First-principles data

Crystal  Space group  Functional  Result
MgZn3W4Se16  C2  DFT (r2SCAN)  mean first-shell distance at the Se site 2.544 Å
rhombohedral GaIn6Sb7  R3, no. 146  DFT (r2SCAN)  enthalpy of formation -0.2 eV per atom